Simulation summary

formula; space group; theory; remark; result
La3Ag3Sb4; I-43d; r2SCAN+SOC; -; bandgap (r2SCAN, SOC included) 0.56 eV
Sr3La2YTe6; C2/m, No. 12; r2SCAN+rVV10; -; resistivity–mean free path product along the worst axis 35.9 ×10⁻¹⁶ Ω m²
LaNiGa; P21/c, No. 14; DFT (r2SCAN); -; B_0 65 GPa
Y2Ga3Ge2; C2/m, No. 12; DFT (r2SCAN); -; "shear elastic modulus 50.3 GPa; elastic modulus (E) 124 GPa; Poisson's ratio σ 0.23; crystallographic density D_x 6.31 g/cm³; B 76.8 GPa; universal anisotropy 0.31"
Cu4O(PO4)2; Pnma; DFT (r2SCAN); -; "density-of-states mass of conduction electrons 3.7 m_e; effective density of states at the conduction band edge at 300 K 1.8e+20 per cm³; CB1–CB2 separation within the CBM spin channel 0.05 eV; energy separation to the opposite-spin conduction band minimum 0.00 eV; hole effective mass 9.7 m_e; density of states effective mass of holes 9.3 m_e"
Sr2Pt6BP; R-3m, No. 166; DFT (r2SCAN); -; "magnitude of the B quadrupole coupling constant 0.194 MHz; highest B NQR frequency 0.097 MHz; principal EFG component V_zz at the P site -2.78 ×10²¹ V/m²; asymmetry parameter of the electric field gradient at P 0.00"
Nd4O4Se3; Amm2; r2SCAN shifted to the HSE06 gap; 4f levels left out; "computed blueshift of the absorption onset from the bandgap 0.17 eV; direct absorption onset at α = 10 μm⁻¹ 2.47 eV; direct-transition absorption coefficient α(589 nm) 0.00 per μm; maximum theoretical PV efficiency for a 0.5-micrometer-thick absorber (direct absorption only) 14.0 %"
NiGa2CrO6; C2/c, No. 15; r2SCAN+U; -; "plasma energy ħω_p 0.23 eV; root-mean-square Fermi velocity 1.03 ×10⁵ m/s; ħω_p,min 0.14 eV; largest intraband plasma frequency 0.34 eV; ρλ along the most favorable axis 549 ×10⁻¹⁶ Ω m²; degree of spin polarization of the current 100 %"